[r2SCAN meta-GGA] BN in F-43m, No. 216, interstitial Ni diffusion, path: the lowest for long-range travel, charge +2 (remark: a rival form or path lies close; not checked against measurements): ΔP_min, lowest principal value of the transition-state elastic dipole tensor less the orientational average of the ground-state one (P > 0 for expansion) = -13.6 eV, middle principal value of the elastic dipole difference between the transition state and the orientational average of the ground state, positive for expansion = 6.9 eV, largest principal value of the saddle-point elastic dipole tensor relative to the orientationally averaged ground-state dipole tensor (positive for lattice expansion) = 19.0 eV
[RPBE] Au in Fm-3m, No. 225, diffusion of Au-site Ta via Au vacancies, path: the lowest for long-range travel (remark: the same calculation in PBEsol missed its lab check): ΔP_min, lowest principal value of the transition-state elastic dipole tensor less the orientational average of the ground-state one (P > 0 for expansion) = 0.1 eV, middle principal value of the elastic dipole difference between the transition state and the orientational average of the ground state, positive for expansion = 2.5 eV, largest principal value of the saddle-point elastic dipole tensor relative to the orientationally averaged ground-state dipole tensor (positive for lattice expansion) = 8.3 eV
[r2SCAN meta-GGA] 3C-SiC, diffusion of Si-site S via Si vacancies, path: the lowest for long-range travel, charge +1 (remark: not checked against measurements): ΔP_min, lowest principal value of the transition-state elastic dipole tensor less the orientational average of the ground-state one (P > 0 for expansion) = -5.8 eV, middle principal value of the elastic dipole difference between the transition state and the orientational average of the ground state, positive for expansion = 10.2 eV, largest principal value of the saddle-point elastic dipole tensor relative to the orientationally averaged ground-state dipole tensor (positive for lattice expansion) = 27.4 eV
[r2SCAN meta-GGA] zinc-blende InP in F-43m, Pt migration by the interstitial mechanism, path: the lowest for long-range travel, charge 0 (remark: this method missed its lab check): ΔP_min, lowest principal value of the transition-state elastic dipole tensor less the orientational average of the ground-state one (P > 0 for expansion) = -4.3 eV, middle principal value of the elastic dipole difference between the transition state and the orientational average of the ground state, positive for expansion = -3.7 eV, largest principal value of the saddle-point elastic dipole tensor relative to the orientationally averaged ground-state dipole tensor (positive for lattice expansion) = 4.0 eV
[r2SCAN meta-GGA] θ-Al2O3, interstitial Pd diffusion, path: the lowest for long-range travel along one line, charge 0 (remark: not checked against measurements): ΔP_min, lowest principal value of the transition-state elastic dipole tensor less the orientational average of the ground-state one (P > 0 for expansion) = -2.9 eV, middle principal value of the elastic dipole difference between the transition state and the orientational average of the ground state, positive for expansion = -1.8 eV, largest principal value of the saddle-point elastic dipole tensor relative to the orientationally averaged ground-state dipole tensor (positive for lattice expansion) = -0.4 eV
[HSE06 hybrid DFT] zinc-blende GaAs in F-43m, Cr migration by the interstitial mechanism, path: the lowest for long-range travel, charge +1 (remark: the same calculation in r2SCAN missed its lab check): ΔP_min, lowest principal value of the transition-state elastic dipole tensor less the orientational average of the ground-state one (P > 0 for expansion) = -0.1 eV, middle principal value of the elastic dipole difference between the transition state and the orientational average of the ground state, positive for expansion = 3.5 eV, largest principal value of the saddle-point elastic dipole tensor relative to the orientationally averaged ground-state dipole tensor (positive for lattice expansion) = 3.5 eV
[DFT (PBEsol)] CuAu-I ordered In0.5Ga0.5As, interstitial Pd diffusion, an ordered alloy, path: the lowest for long-range travel within one plane, charge 0 (remark: a rival form or path lies close; not checked against measurements): ΔP_min, lowest principal value of the transition-state elastic dipole tensor less the orientational average of the ground-state one (P > 0 for expansion) = 0.1 eV, middle principal value of the elastic dipole difference between the transition state and the orientational average of the ground state, positive for expansion = 1.2 eV, largest principal value of the saddle-point elastic dipole tensor relative to the orientationally averaged ground-state dipole tensor (positive for lattice expansion) = 3.3 eV
[DFT (PBEsol)] ZrSiO4 in I4_1/amd, No. 141, interstitial Ni diffusion, path: the lowest for long-range travel along one line, charge +2 (remark: the supercell may bias an open shell's anisotropy; not checked against measurements): ΔP_min, lowest principal value of the transition-state elastic dipole tensor less the orientational average of the ground-state one (P > 0 for expansion) = -0.9 eV, middle principal value of the elastic dipole difference between the transition state and the orientational average of the ground state, positive for expansion = 2.7 eV, largest principal value of the saddle-point elastic dipole tensor relative to the orientationally averaged ground-state dipole tensor (positive for lattice expansion) = 5.8 eV